Calculated properties

1. wurtzite GaN [P63mc], B on Ga's site next to Fe on Ga's site, charge 0, spin 5/2, about C1 symmetry, nucleus: Ga with 4 N at 1.94 to 1.95 Å, 3.17 Å from the atom with the most spin: DD-PBE0 on HSE06 geometries quadrupole coupling eQVzz/h of ⁶⁹Ga 4.24 MHz, net spin on the atom (in its Voronoi cell) 0.010 electrons
2. monoclinic Ga2O3, interstitial O next to a substitutional Hf impurity at the Ga site (O_i–Hf_Ga), charge 0, spin 1/2, on the Ga site with 6 O at a mean 2.00 Å, about C1 symmetry, nucleus: Ga with 4 O at 1.83 to 1.89 Å, 2.37 Å from the atom with the most spin: PBEsol on HSE06 geometries (remark: this charge is never the stable one) quadrupole coupling eQVzz/h of ⁶⁹Ga 26.0 MHz, net spin on the atom (in its Voronoi cell) -0.004 electrons